Computed values

Al₃PAs₂ [I4̄m2, #119], +0.75% uniaxial strain along [100]; DFT (LDA) (remark: without LO-TO splitting); ω_max(Γ): 426 cm-1
argentic oxide [P4₂/mmc, #131], +1.6% biaxial strain in the (001) plane, other dimensions held; PET-OMAD-S (machine-learned potential) (remark: without LO-TO splitting); ω_max(Γ): 458 cm-1
ScAlO3 [R32]; MACE-MPA-0+D3(BJ) (machine-learned potential) (remark: without LO-TO splitting); ω_max(Γ): 673 cm-1
TiSi₂C₃ [P6₃mc, #186]; PET-MAD-S 1.6 (machine-learned potential) (remark: without LO-TO splitting); ω_max(Γ): 865 cm-1